Computed values

CdZn2Ga (space group P4/mmm), on the lattice of AuZn2Ga by HSE (remark: doubtful) -> average Fermi velocity 13.77 10⁵ m/s
rhombohedral GaAuCaBa (space group R3m, rhombohedral) by r²SCAN (remark: doubtful) -> average Fermi velocity 3.739 10⁵ m/s